Simulation summary

trigonal Cd₃Hg₃S₄Se₂ [No. 156], As-for-Se substitution (next to 4 Cd), substitution level 1/6 by M06-SX (remark: doubtful) → total magnetization of the cell 0.000 μB, largest atomic spin magnetic moment 0.001 μB
cubic BiCuZn [No. 216], Te-for-Bi substitution, with 25% tellurium by MGGAC (remark: doubtful) → density of electronic states g(E) within roughly 0.4 eV on either side of the Fermi level 0.256 states/eV per atom
monoclinic Au₈Ga₂Sb (110) surface [No. 12], film 7.5 angstroms in thickness by PBEsol (remark: doubtful: the cells may differ in a second way, such as a distortion that only some of them made, so their differences needn't come from the stated change) → specific surface energy 0.72 J m-2
Cs2Li2TiO4 [P-1], As substituting for O (site 2 of 4), 1 in 16 by CAM-B3LYP (remark: doubtful: it relaxed to a cell whose proportions differ from the given one's by over 8%) → calculated largest energy gap near the Fermi level 4.216 eV, calculated electronic gap between occupied and empty levels 4.216 eV, total magnetization of the cell 1 μB, largest atomic spin magnetic moment 0.470 μB
CaCo2As2 [Cmme] by PBEsol+DMFT → highest long-lived on-site d-electron moment in the paramagnetic (PM) phase 0.380 μB, maximum short-time (τ = 0) d-shell moment 1.457 μB
TaSSe, Cl substituting for S in a sheet, 1 in 12 by LDA → calculated electronic gap between occupied and empty levels 0.000 eV
tetragonal Ca₆FNSn₂ [No. 139], As-for-Sn substitution, substitution level 1/6 by HSE06 → calculated largest energy gap near the Fermi level 0.567 eV, calculated electronic gap between occupied and empty levels 0.000 eV
monoclinic Cd₂Mg₂O₅Zn [No. 8] by PBEsol → CBM effective mass 0.19 mₑ
monoclinic As₃In₅Sb₂ [No. 12], neutral H at an interstitial site, 30-atom simulation cell, with respect to the elemental phases by r²SCAN+D4 → E_form 0.33 eV
tetragonal Au₇Cu₈V [No. 139], middle pair by LDA → density of electronic states g(E) within roughly 0.4 eV on either side of the Fermi level 0.475 states/eV per atom, spin polarization near the Fermi level 21.93 %, largest atomic spin magnetic moment 2.052 μB
monoclinic AgCaS₃Y (100) surface [No. 11], film 21.9 angstroms in thickness by HSE06 → calculated E_gap 1.68 eV
orthorhombic Li₂Se₃Si [No. 36] by r2SCAN → average volume per atom 23.2 Å^3/atom
CdHgZn3Te5 [R3m], As substituting for Te (site 1 of 5), 1 in 20 by HSE06 → calculated largest energy gap near the Fermi level 1.255 eV, calculated electronic gap between occupied and empty levels 0.000 eV
Ag5Al [P-3m1] by HSE06 → calculated E_gap 0.00 eV
rhombohedral Co₂Ni₂Pd [No. 166] by PET-OMat-S (machine-learned potential) → elastic stiffness constant C44 69.85 GPa, isotropic Poisson ratio (VRH) 0.303, longitudinal wave velocity of the polycrystalline aggregate 5.666 km s⁻¹, polycrystalline transverse sound velocity 3.011 km s⁻¹, Debye temperature from elastic constants 439.2 K
cubic Co₂GaIr [No. 216], Mn-for-Co substitution (next to 4 Co and 4 Ir), substitution level 1/16 by optPBE-vdW (remark: doubtful: it includes the strain energy of another functional's geometry) → substitution energy E_sub -0.79 eV